Compound & Symmetry & Functional & Result \\
\hline
Rh2Zn2Al7 & C2/m & r2SCAN & shortest Rh–Al bond length 2.43 Å; shortest Zn–Al bond length 2.67 Å \\
La₂Pd₂Bi & P4/mbm & r2SCAN+rVV10 & Pd–Pd nearest-neighbor distance 2.72 Å; shortest La–Pd bond length 2.99 Å; shortest Pd–Bi bond length 3.10 Å \\
Ag3Zn2Al3 & P-1 & r2SCAN & shortest Ag–Al bond length 2.72 Å; Zn–Zn nearest-neighbor distance 2.72 Å \\
C₁₃H₉Cu₂N₃O₄ & Pc & r2SCAN+rVV10 & shortest C–H bond length 1.08 Å; shortest O–H bond length 1.10 Å; shortest C–N bond length 1.17 Å; shortest C–O bond length 1.23 Å; C–C nearest-neighbor distance 1.38 Å; shortest Cu–C bond length 1.80 Å \\
Sn3GeS4 & Pm & r2SCAN+rVV10 & shortest Ge–S bond length 2.42 Å; shortest Sn–S bond length 2.61 Å \\
V₄O₅F₇ & P2₁ & r2SCAN+U & shortest V–O bond length 1.62 Å; shortest V–F bond length 1.85 Å \\
TaPd6Au & P4/mmm & r2SCAN & Pd–Pd nearest-neighbor distance 2.73 Å; shortest Ta–Pd bond length 2.73 Å; shortest Pd–Au bond length 2.79 Å \\
Zr₃PtAl₃Si₂ & P6̄2m & r2SCAN & shortest Pt–Al bond length 2.56 Å; shortest Al–Si bond length 2.59 Å; shortest Zr–Pt bond length 2.80 Å \\
Zr₉S₂ & I4₁/amd & r2SCAN & shortest Zr–S bond length 2.58 Å; Zr–Zr nearest-neighbor distance 2.87 Å \\
K3Ba2CeO6 & C2/m & r2SCAN & shortest Ce–O bond length 2.26 Å; shortest Ba–O bond length 2.65 Å; shortest K–O bond length 2.73 Å \\
Ni₅(PO₄)₄ & P1̄ & r2SCAN+U & shortest P–O bond length 1.49 Å; shortest Ni–O bond length 1.93 Å \\
C₁₈H₃₂MnN₂O₈P₂ & P1̄ & r2SCAN+rVV10 & shortest H–O bond length 0.98 Å; shortest H–C bond length 1.08 Å; shortest N–C bond length 1.34 Å; C–C nearest-neighbor distance 1.38 Å; shortest P–O bond length 1.51 Å; shortest Mn–O bond length 2.12 Å \\
Zr3Fe2Co & Cmmm & r2SCAN & shortest Zr–Fe bond length 2.76 Å; shortest Zr–Co bond length 2.77 Å \\
barium zinc fluoride & I4₁/a & r2SCAN & shortest Zn–F bond length 1.91 Å; shortest Ba–F bond length 2.66 Å \\
Rb3Cu3P2 & R-3m & r2SCAN+rVV10 & shortest Cu–P bond length 2.23 Å; shortest Rb–P bond length 3.41 Å; Rb–Rb nearest-neighbor distance 3.68 Å \\
RbPtPb₂ & Cmcm & r2SCAN & shortest Pt–Pb bond length 2.85 Å; shortest Rb–Pt bond length 3.59 Å \\
La₂Pt₃ & Cmce & r2SCAN & Pt–Pt nearest-neighbor distance 2.73 Å; shortest La–Pt bond length 3.01 Å \\
ZnAl2S4 & I-4 & r2SCAN & shortest Al–S bond length 2.26 Å; shortest Zn–S bond length 2.35 Å \\
Sr₂Cu₂Sn₃ & Cmcm & r2SCAN & Cu–Cu nearest-neighbor distance 2.54 Å; shortest Cu–Sn bond length 2.66 Å; shortest Sr–Cu bond length 3.23 Å; shortest Sr–Sn bond length 3.28 Å \\
Ag₇Te₂Se₂ & Cm & r2SCAN & shortest Ag–Se bond length 2.61 Å; shortest Ag–Te bond length 2.76 Å \\
ordered Sr₁.₅Ca₀.₅Ga & Immm & r2SCAN & shortest Ca–Ga bond length 3.13 Å; shortest Sr–Ga bond length 3.16 Å \\
Sc₃Rh₂Cu & P4/mmm & r2SCAN & shortest Sc–Rh bond length 2.78 Å; shortest Sc–Cu bond length 2.80 Å \\
Ca₂NiAsO₆ & P2₁/m & r2SCAN+U & shortest As–O bond length 1.80 Å; shortest Ni–O bond length 1.89 Å; shortest Ca–O bond length 2.31 Å \\
K₃PuZr₂Te₆ & C2/m & r2SCAN+rVV10 & shortest Zr–Te bond length 2.96 Å; shortest Pu–Te bond length 3.12 Å; shortest K–Te bond length 3.37 Å \\